crystal  symmetry  case  method  result
Mg4Ta3MnN8  R-3m  neutral Mg(Ta) center, 32-site supercell  HSEsol  total spin moment per cell 8.532 Bohr magnetons; largest on-site spin moment 4.208 Bohr magnetons
V4Rh  C2/m  (001) surface, 15.7 Å thick film  rev-vdW-DF2  WF 4.05 eV
ScZrTiAl  P4/nmm  (100) surface, 8.3 Å film  PBEsol  surface energy σ 1.68 J m⁻²
Zr2Si (dizirconium silicide)  P-62m  (10-10) surface, 12.7 Å thick film  r²SCAN+SOC  WF 3.62 eV